Simulation summary

r2SCAN+U predicts that Li$_{3}$Ni$_{3}$FeO$_{8}$ (space group P$\bar{1}$) has a hole mass (at 26° from [10−1]) of 0.96 m_e, a hole mass (at 6° from b) of 2.2 m_e and a hole mass (at 11° from the normal to the ab plane) of 4.0 m_e.
r2SCAN+U gives Cs$_{3}$MoF$_{6}$ (space group I4/mmm) a formation energy of -2.92 eV/atom.
r²SCAN gives Sc3S2 (space group R-3c) a bulk modulus of 92 GPa.
r²SCAN predicts that BaLuCuSe2S (space group Cmcm) has a formation energy of -1.86 eV/atom.